second transition state in the aqueous cleavage of the Si-N bond of Si(NHSiH3)(NH2)2-NHSiH3 (a cluster model of silicon nitride) by HO2⁻ (keeping its O-O bond), 3 further explicit waters, etchant at 1 mol/L, associative path; at this point: Si-N breaks and H transfer by B3LYP-D4/C-PCM -> Si–N distance to the leaving group 1.992 Å, imaginary-mode frequency νi (magnitude) 868 cm-1
Nb in place of one Ir atom 3.5 Å below the Si-terminated IrSi(011) surface, axes b < a < c by rev-vdW-DF2 (remark: this method missed its lab check on pure metals) -> Nb_Ir defect formation energy with chemical potentials from solid Nb and solid Ir 0.67 eV